Computed values

1. amorphous In-Ga mixed oxide with a molar In-to-Ga ratio of 1:2, O atom (bonded to 3 Ga; 3.45 Å from the defect) at an O vacancy (charge 0; the missing O was bonded to 3 In and 1 Ga; nearest metals Ga at 1.8 Å, In at 2.0 Å, In at 2.0 Å, In at 2.8 Å and In at 3.6 Å): r²SCAN (remark: such values missed their lab check; a learned potential made the glass) quadrupole coupling C_Q of ¹⁷O 4.71 MHz, field-gradient asymmetry η 0.52